Computed values

[PBE+D3(BJ)] BiSbSTe2 (R3m, rhombohedral), atomically thin sheet, 2 monolayers: calculated band gap = 0.53 eV
[LDA] InGaNAs (P3m1, trigonal), (11-20) face, slab thickness = 5.3 Å: electron affinity = 4.79 eV